Calculated properties

PBEsol+SOC run on NiO2F2 (P-1), at the lattice parameters of PdO2F2 finished: largest local spin magnetic moment μ_spin = 0.000 μ_B
DFT (r2SCAN) run on Fr2AsCl5 (I4mm), (001) biaxial strain, ε = -0.75% finished: E_strain = 0.176 meV atom⁻¹, average in-plane normal stress (+ tensile, − compressive) = -0.102 GPa
MACE-MPA-0 (machine-learned potential) run on Sr2IrCuN2 (Pmmm), on the lattice of Ca2IrCuN2 (remark: without LO-TO splitting) finished: highest-frequency Γ mode without LO–TO splitting = 640 cm-1
DFT-PBEsol run on CdHg2Zn3Te6 (Pmm2) (remark: without LO-TO splitting) finished: highest-frequency Γ mode without LO–TO splitting = 186 cm-1
DFT-PBEsol run on ordered SnS0.2Se0.8 (C2/m) (remark: without LO-TO splitting) finished: highest-frequency Γ mode without LO–TO splitting = 175 cm-1
BEEF-vdW run on PdAu2Zn (I-4m2) (remark: without LO-TO splitting) finished: highest-frequency Γ mode without LO–TO splitting = 152 cm-1
DFT (r2SCAN) run on InAl3P3As (P3m1) finished: E_f = -0.60 eV atom⁻¹
DFT-PBEsol run on Hf2ZrRh6Ga3 (Immm) finished: compression modulus = 207 GPa
DFT (r2SCAN) run on titanium dioxide (TiO2) (Pna21), uniaxial strain ε = +1% along [010] finished: calculated smallest valence-to-conduction band gap at the same k-point = 3.773 eV [measured: unstrained TiO2 (anatase, I41/amd): smallest direct gap 3.5 eV]
HSE06+D3(BJ) run on Hf3Se2 (I4/mmm) finished: compression modulus = 101 GPa
DFT (r2SCAN) run on NiAu2CuSn2 (Immm), at 8 GPa finished: density of states within about 0.2 eV of the Fermi energy = 0.375 states/eV per atom
DFT-PBEsol run on Ta5Bi (Cmmm) finished: volume = 18.6 A^3/atom